{"compound": "PbTiSe3", "system": "sheet", "method": "HSEsol", "remark": "doubtful: this k-mesh is coarse for a metal", "work function [eV]": 5.92}
{"compound": "SnGeBi₄Se₈", "system": "two-dimensional structure", "method": "DFT (PBE)", "remark": "doubtful", "work function [eV]": 5.66}